Simulation summary

| formula | symmetry | case | theory | surface energy [J/m2] |
|---|---|---|---|---|
| GdP5 | P21/m | (10-1) surface, ending in P over GdP2 | DFT-r2SCAN | 0.79 |
| Pb2As3O6Br(001) | P21/m, #11 | terminated by Br over As | DFT-r2SCAN | 0.09 |
| niobium trisulfide-I(10-2) | - | terminated by S over a half layer of S, S, S, a half layer of Nb, S, S, S, a half layer of S and S | r2SCAN+rVV10 | 0.44 |
| Cu2Fe2Ge4O13 | P21/m | (001) surface, ending in 2 O over Ge | r2SCAN+U | 1.10 |
| Ir2SrAs2(001) | I4/mmm, #139 | terminated by a half layer of Sr over As | DFT-r2SCAN | 0.63 |
| CuP2 | P21/c | (001) surface, ending in CuP over P | DFT-r2SCAN | 0.95 |
| Mn3Nb5(110) | P4/mmm, #123 | terminated by Mn3Nb5 over Mn3Nb5 | DFT-r2SCAN | 2.65 |
| α-strontium metatantalate(201) | - | terminated by 2 O over SrO2 | DFT-r2SCAN | 0.98 |